First-principles data

compound  symmetry  case  functional  remark  half the trace of the surface stress tensor (tensile positive) [N/m]
LaCuZn2 intermetallic  Cmcm  (001) surface, Zn termination above LaCu  r2SCAN meta-GGA  -  0.1
NaAlTe2 (sodium aluminum telluride)  I4/mcm  (100) surface, Te termination above NaAl  r²SCAN+rVV10  -  0.8
Cu2InGaO4 (copper indium gallium oxide)  P-3m1  (10-10) surface, CuO2 termination above InGa  r2SCAN meta-GGA  -  2.0
perovskite Ni3MgC(110) surface  -  half a plane of Ni termination above MgNiC  r2SCAN meta-GGA  -  2.2
USb2O6(11-1) surface  C2/m  2 O termination above O  r²SCAN+rVV10  -  0.7
Ca2NiN2 (calcium nickel nitride)  I4/mmm  (001) surface, Ca termination above N  r2SCAN meta-GGA  -  2.3
Ni4GeSi3(100) surface  P21/m  half a plane of Ni termination above 2 Si  r2SCAN meta-GGA  -  2.3
Mg6GaGe2 (magnesium gallium germanide)  Immm  (001) surface, half a plane of Mg2Ga termination above Mg2Ge  r2SCAN meta-GGA  -  0.3
YNiSi  Pnma  (001) surface, ending in Y over NiSi  r2SCAN meta-GGA  -  3.2
Zr2WSi2  P4/mbm  (201) surface, ending in Si over Zr  r2SCAN meta-GGA  -  1.2
Mn3Pr2Sb4S12(-131) surface  P-1  S termination above PrSb  r2SCAN meta-GGA  4f levels left out  0.4
BaO3 (barium oxide)  Aea2  (100) surface, O termination above BaO  r2SCAN meta-GGA  -  0.7
D03 Co3Fe(110) surface  -  Co3Fe termination above Co3Fe  r2SCAN meta-GGA  -  2.5
CaAu2Ge2  I4/mmm  (001) surface, ending in half a plane of Au over Ge  r2SCAN meta-GGA  -  1.0
BaMn2Ge2 (barium manganese germanide)  I4/mmm  (101) surface, Ge termination above Mn  r2SCAN meta-GGA  -  -0.1
Al2WO6 (aluminum tungsten oxide)  P42/mnm  (001) surface, AlO2 termination above WO2  r2SCAN meta-GGA  -  0.9
inverse Heusler Fe2CoSi  F-43m  (100) surface, ending in half a plane of FeSi over FeCo  r2SCAN meta-GGA  -  3.2
YRh2Si2 (yttrium rhodium silicide)  I4/mmm  (103) surface, Rh termination above Si  r2SCAN meta-GGA  -  0.2
SrAg2SnSe2S2  C2  (20-1) surface, ending in half a plane of Sr over S  r²SCAN+rVV10  -  0.0
Sc6PS5  C2/m  (131) surface, ending in Sc6PS5 over Sc6PS5  r2SCAN meta-GGA  -  2.0
MgAu2F8 (magnesium gold fluoride)  C2/m  (11-1) surface, F termination above F, Au (out of AuF), F (out of AuF), F and Mg  r²SCAN+rVV10  -  -0.1
Sc2RuSi2 (scandium ruthenium silicide)  C2/m  (001) surface, Sc termination above Si  r2SCAN meta-GGA  -  1.4
PrOs4B4 (praseodymium osmium boride)  P42/n  (100) surface, B termination above B and Os  r2SCAN meta-GGA  -  -0.1
SrZn2As2  P-3m1  (10-12) surface, ending in As over Zn  r2SCAN meta-GGA  -  0.2